First-principles data

HSE06 gives ordered Sc0.5In0.25Al0.25N (P2/m) a volume per atom of 10.9 A^3/atom.

r²SCAN gives GeIr2PY (I4mm) an electronic DOS in a window of about ±0.2 eV centered on the Fermi energy of 0.332 states/eV per atom, an orientationally averaged unscreened plasma frequency of 4.262 eV, an in-plane Drude plasma frequency of 3.625 eV, a Drude plasma energy ħω_p along the c axis of 5.310 eV, a ⟨ρλ⟩ (orientational average) of 16.94 10⁻¹⁶ Ω m² and a (ρλ)_ab of 20.78 10⁻¹⁶ Ω m².

vdW-DF3-opt1 predicts that Hf3OZr (Pm-3m) has a calculated band gap Eg of 0.00 eV.

PBEsol+D3(BJ) gives SrCO3 (R3m) (-1% uniaxial strain along [1-100]) an E_strained − E_unstrained of 0.517 meV atom⁻¹ and a uniaxial stress (tension positive) of -1.383 GPa.

PBEsol on HSE06 bands with spin–orbit coupling predicts that AgBS2 (I-42d) (-2% (001) biaxial strain) has an isotropic average of the electron mobility at room temperature of 319.8 cm2/V·s, an electron mobility μn (avg. in strained plane, T = 300 K) of 309.4 cm2/V·s, a mobility of electrons along the normal to the strained plane at room temperature of 340.6 cm2/V·s, a hole mobility μh at room temperature (averaged over directions) of 64.45 cm2/V·s, a μh (strain-plane average, 300 K) of 73.62 cm2/V·s and an out-of-plane hole mobility at room temperature (normal to the strain plane) of 46.12 cm2/V·s.

PET-OMAD-S (machine-learned potential) gives AlB2-type hafnium diboride (P6/mmm) (uniaxially strained by -1% along [1-100]) an E_strained − E_unstrained of 1.535 meV atom⁻¹ and a uniaxial stress (tension positive) of -4.925 GPa.

HSE06 predicts that As2CuGa3Te2 (P-4m2) has a volume per atom of 25.2 A^3/atom.

N12-SX gives BrCl3CsOV (P1) ((100)-plane biaxial strain: +2%, cell clamped out of plane) a calculated minimum direct band gap of 2.244 eV.

EV93 gives CaF6Pd (Fm-3m) a calculated band gap Eg of 2.21 eV.

r2SCAN+rVV10 gives BeSe2Zn (Pmc2_1) (remark: doubtful: it includes the strain energy of another functional's geometry) an E_form of -0.86 eV per atom.

GGA-PBEsol gives Sc2Au3Ag (P4mm) a volume per atom of 17.9 A^3/atom.

HSE06 gives Al2O6W (P-31m) (at a pressure of 5 GPa) a calculated minimum direct band gap of 4.337 eV.

PET-MAD-S 1.6 (machine-learned potential) predicts that ordered Hf2Ge0.5Si0.5 (I422) has a volume per atom of 18.8 A^3/atom.

HSE06 gives Mg3ZnSeTe3 (Cm) a calculated band gap Eg of 2.50 eV.

SevenNet-l3i5 (machine-learned potential) gives AuInNi2 (P4/mmm) a volume per atom of 15.1 A^3/atom.

GW (G₀W₀@r2SCAN) predicts that AgGaSe2 (P-4m2) has a calculated band gap Eg of 0.85 eV. In experiments on AgGaSe2 (chalcopyrite, I-42d), the band gap is 1.8 eV (298 K).

PET-OMAD-S (machine-learned potential) predicts that In2NV6 (Fm-3m) (remark: without LO-TO splitting) has a highest Γ-point phonon frequency of 530 cm-1.

AM05 gives Ca3AlGa2Si2NbO14 (C2) (+1% uniaxial strain along [100], other dimensions held) a calculated minimum direct band gap of 3.848 eV.

LDA gives Co3CrMo2Pt3Ta3 (P-1) a net magnetization of 0.03 μB per atom.

r²SCAN predicts that Sr2La2Ag2Se3S3 (Cm) has an E_form of -1.83 eV per atom.

GGA-PBEsol gives GeMg6O8 (Fm-3m) a wavenumber of the lowest-lying optical phonon at the Brillouin zone centre (negative if imaginary) of 206.6 cm-1, a mean clamped-ion dielectric constant of 3.161, a Tr(κL)/3 at room temperature of 14.12 W/m·K, a mean phonon thermal conductivity κph at room temperature, excluding phonon-isotope scattering of 14.51 W/m·K, a directionally averaged long-wavelength refractive index of 1.778 and a signed birefringence (nε − nω) of 0.000.

HSE06 gives AlNbO4 (Cmmm) (-1.5% uniaxial strain along [100]) a calculated minimum direct band gap of 3.116 eV, an E_strained − E_unstrained of 4.794 meV atom⁻¹ and a uniaxial stress (tension positive) of -9.644 GPa.

r²SCAN predicts that V2GaC (R-3m) has an electronic DOS in a window of about ±0.2 eV centered on the Fermi energy of 0.607 states/eV per atom, a Fermi-surface average of vF of 3.267 10⁵ m/s, an orientationally averaged unscreened plasma frequency of 4.075 eV, an in-plane Drude plasma frequency of 4.035 eV, a Drude plasma energy ħω_p along the c axis of 4.154 eV and a ⟨ρλ⟩ (orientational average) of 11.99 10⁻¹⁶ Ω m².

PET-OMAD-S (machine-learned potential) predicts that ordered In0.5Ga0.5P0.75Sb0.25 (Cmm2) has a volume per atom of 24.7 A^3/atom.